Computed values

1. interstitial chlorine in amorphous indium gallium zinc oxide (In:Ga:Zn = 1:1:2), at a site where it is a chloride anion at net charge -1, Cl bound to Zn neighbors at 2.31 and 2.62 Å, electron chemical potential at the CBM, μ_Cl = ½μ(Cl2): HISS (remark: a learned potential made the glass; not checked against measurements; one site in one model) E_f (q = -1) -1.50 eV
2. In0.5Ga0.5P(001)-2×2:H, reaction Mg(C5H5)2(g) + H* → MgC5H5* + C5H6(g) (exchange with a surface group; the molecule's C atom bonds to the surface group's H atom, and the rest of the molecule stays on the surface) at a surface P atom, 1 H atom per dimer, A_cell = 1.28 nm²: HSE06-D3(BJ)//r2SCAN+rVV10 (remark: not checked against measurements; one random arrangement of the alloy) adsorption energy before reaction, E(adsorbed) − E(separated) -1.11 eV, energy of the separated products relative to the separated reactants -0.09 eV, reaction energy from separated reactants to adsorbed products, before desorption -0.52 eV, desorption energy of the volatile product 0.44 eV
3. H diffusion into the Si-terminated PtSi(011) surface, axes b < a < c, 1.3 H atoms/nm², from its most stable site on the surface to that up to 2.37 Å deep, no tunneling: r2SCAN+rVV10 + harmonic transition-state theory on rescaled rev-vdW-DF2 geometries and vibrations (remark: not checked against measurements; run without spin, though it may be magnetic) log₁₀(k/s⁻¹) at 200 °C -9.4, log₁₀(k/s⁻¹) at 300 °C -5.4, log₁₀(k/s⁻¹) at 400 °C -2.6
4. ScSi (space group Cmcm), off-stoichiometric, +0.2 at.% Si: RPBE + dilute-defect thermodynamics (remark: the same calculation in r2SCAN missed its lab check on diffusion in compounds) E_a^eff (V_Sc, a axis, 300 °C), formation + migration 2.71 eV, Arrhenius activation energy of D_a for the Sc antisite-vacancy pair at 300 °C, including defect formation and migration 11.69 eV, E_a,eff(Sc_i, ∥a, 300 °C), formation plus migration 7.61 eV, E_a,eff(Si_i, ∥a, 300 °C), formation plus migration 3.14 eV
5. m-O2Zr, Re incorporated on the Zr sublattice (ReZr), total magnetization (μB): 2 for q = -1, 1 for q = -2, metastable minimum for q = -1: HISS (remark: one charge is never the lowest (negative U); the spin is unsure) mass-weighted structural difference ΔQ = (Σ m_i ΔR_i²)^½ between charge states -1 and -2 5.38 amu^½ Å, max. atomic displacement, -1/-2 0.37 angstrom
6. a shorted capacitor of polar (Pca21) Hf0.5Zr0.5O2 (111) between Ru(0001) electrodes, 6 cation planes thick, ordered alloy, hcp Ru strained to fit the film, abrupt single-domain model, polarization counted from cubic fluorite, polarized from bottom to top, with one added H atom just under cation plane 3 from the bottom (by its place in the cubic fluorite), one per 45 Å², neutral cell: r2SCAN+rVV10 (remark: not checked against measurements) distance from the added H to the nearest O (after relaxation) 0.97 Å, distance from the added H to the nearest Hf (after relaxation) 2.42 Å
7. polar orthorhombic Hf0.5Zr0.5O2 whose cation sites are 6.25% Y and 3.12% Ce, with 1.56% of the O sites vacant to compensate, zero external stress, single Zr15Hf14Y2CeO63 SQS cell, lowest-lying free (unconstrained) switching path found, 32-f.u. cell: HSE06 on r2SCAN+rVV10 geometries (remark: not checked against measurements) activation barrier for ferroelectric switching 33.3 meV per formula unit
8. HF-induced splitting of GeF3-SiH3 (SiGe model cluster) at its Ge–Si bond under aqueous conditions, microsolvated by 3 extra waters, 1 mol/L etchant, associative route: ωB97M-V/C-PCM//B3LYP-D4 (remark: this method missed its lab check; ωB97M-V's barriers for Ge and SiGe are far above those from measured etch rates) Gibbs free energy barrier at 25 °C (largest rise from the reactants or any preceding minimum) 188.9 kJ/mol, log10 of the per-bond transition state theory rate in s⁻¹ at 25 °C in 1 M etchant -20.3
9. non-polar orthorhombic (Pbcn) HfO2 with Lu on 6.25% of the cation sites and Nb on 6.25% of the cation sites, stress-free, one quasi-random Hf28Lu2Nb2O64 cell: HSE06 on r2SCAN+rVV10 geometries (remark: not checked against measurements) ΔE relative to the polar Pca2_1 phase -8.4 meV per formula unit
10. V_O defect in the interface region of a-Al2O3 on a-InGaZnO4, 6.4 Å deep in a-InGaZnO4 from interface 1, bonded to 2 In and 2 Zn, for E_F at the valence band edge of a-InGaZnO4 and O2 molecules as the reservoir: hybrid DFT (HSE06) (remark: one site in one model; not checked against measurements) E_f (q = +1) 0.62 eV, E_f (q = 0) 3.03 eV
11. reaction 1/2 [RhCl(PF3)2]2(g) + 1/4 [AlH(CH3)2]2(g) → Rh(s) + 1/2 Al(CH3)Cl2(g) + 2 PF3(g) + 1/2 CH4(g): ωB97M(2) with measured sublimation enthalpies (remark: the same calculation in ωB97M-V missed its lab check) Δ_rH(298 K) -0.18 eV
12. Σ43 (335)[1-10] symmetric tilt grain boundary in rock-salt TiC: PBEsol + Landauer transport (remark: the same calculation in r2SCAN missed its lab check on pure metals' clean boundaries) Sharvin-corrected specific resistance 17.6 fΩ m², 1 − T̄ (T̄ = mean electron transmission probability) 85.2 %, Landauer conductance per unit area 0.04841 ×10¹⁵ S/m²
13. amorphous In-Ga-Zn oxide (In:Ga:Zn = 10:1:1), O atom (bonded to 3 In and 1 Zn; 3.58 Å from the defect) at an O vacancy (charge 0; the missing O was bonded to 3 In; nearest metals In at 2.0 Å, In at 2.1 Å, In at 2.3 Å, In at 2.9 Å and Zn at 3.2 Å): DFT (r2SCAN) (remark: such values missed their lab check; a learned potential made the glass; it may ionize in a larger cell) ¹⁷O C_Q 3.33 MHz, EFG asymmetry parameter η 0.27
14. amorphous form of In2O3, O atom (bonded to 4 In; 3.22 Å from the defect) at interstitial H (charge -1; as H on metal; nearest metals In at 1.8 Å, In at 2.0 Å, In at 2.8 Å, In at 3.2 Å and In at 3.3 Å): DFT (r2SCAN) (remark: such values missed their lab check; a learned potential made the glass; usually not the lowest form at this charge) ¹⁷O C_Q 1.78 MHz, EFG asymmetry parameter η 0.78
15. XeF2 adsorbed on amorphous SiO2 with 4.1 OH per nm², coverage 0.69 per nm², intact: HSE06-D3//r2SCAN+rVV10 (remark: the same calculation in r2SCAN+rVV10 missed its lab check; one small patch, and a learned potential made the glass; the surface is metastable, as it has a lower form; at best metastable, as a reacted form is lower in r2SCAN+rVV10) adsorption energy, negative when adsorption is favourable -0.65 eV
16. interstitial O in an Mo(110)-electroded amorphous SiO2 stack with an areal O excess of 1.8 nm⁻², depth in electrode 3.3 Å (from interface 1), sheet density 8.9×10¹³ cm⁻²: DFT (PBEsol) (remark: one site in one model; includes a wider rearrangement of the stack; not checked against measurements) formation energy at the metal gate Fermi level, chemical potential from O2 molecules -0.93 eV